DFT results

HSE06-D3(BJ)//r2SCAN+rVV10 with a CCSD(T) cluster correction run on otherwise Br-covered Si(001)-2×1, reaction BH3(g) → BH2* + H* (dissociative adsorption) at the two atoms of one dimer (bare Si and bare Si), 2.36 nm² cell (remark: not checked against measurements) finished: ΔE_rxn from the separated reactants to the product = -2.14 eV